gaseous CaCl2, name: calcium dichloride / ωB97M-V//ωB97X-D3(BJ) / Ca 4s contribution to the orbital occupied by the extra electron at the optimized anion geometry: 67 % / fraction of the relaxed anion's excess-electron orbital outside the occupied free-atom shells: 26 % / root-mean-square radius of the excess electron's orbital at the optimized anion geometry: 2.8 Å
gaseous CaI, name: calcium monoiodide / ωB97M-V//ωB97X-D3(BJ) / Ca 4s contribution to the orbital occupied by the extra electron at the optimized anion geometry: 85 % / I 5p contribution to the orbital occupied by the extra electron at the optimized anion geometry: 4 % / fraction of the relaxed anion's excess-electron orbital outside the occupied free-atom shells: 9 % / root-mean-square radius of the excess electron's orbital at the optimized anion geometry: 2.8 Å